Calculated properties

With r2SCAN+rVV10, we obtain for a bilayer of WSiGeN4 (N-Si-N-W-N-Ge-N from the bottom) in AbBcBbA CaAbAaC stacking (stacking sequence read from the bottom up, capital letters denote anions) (remark: not checked against measurements) an energy relative to AbBcBbA BcCaCcB stacking of -4.97 meV per unit cell, an electrostatic potential step (vacuum above minus below) of -1149.3 mV and an electron transfer from the lower layer to the upper of 2.94 ×10¹² cm⁻².

Calculations on a bilayer of WSiGeN4 (N-Ge-N-W-N-Si-N from the bottom) on WSi2N4 in AbBcBbA AbBcBbA stacking (sites lettered from the bottom, anions in capitals, strained to a common lattice) with LDA (remark: not checked against measurements) yield an energy relative to AbBcBbA BcCaCcB stacking of 47.17 meV per unit cell, an interlayer spacing between the facing atomic planes of 3.575 Å and an electrostatic potential step (vacuum above minus below) of 526.1 mV.

With optB86b-vdW, we obtain for a parallel bilayer of MoSi2N4 in AbBcBbA AbBcBbA stacking (at -2% biaxial strain, sites lettered from the bottom, anions in capitals) (remark: not checked against measurements) an energy relative to AbBcBbA BcCaCcB stacking of 51.10 meV per unit cell and an interlayer spacing between the facing atomic planes of 3.416 Å.

Calculations on a bilayer of MoSiGeN4 (N-Si-N-Mo-N-Ge-N from the bottom) on MoSi2N4 midway between AbBcBbA BcCaCcB and AbBcBbA CaAbAaC stacking (site order bottom to top, uppercase = anion, coherently strained layers) with optB86b-vdW (remark: not checked against measurements) yield an energy relative to AbBcBbA BcCaCcB stacking of 12.43 meV per unit cell, an interlayer spacing between the facing atomic planes of 3.068 Å and an electrostatic potential step (vacuum above minus below) of -569.4 mV.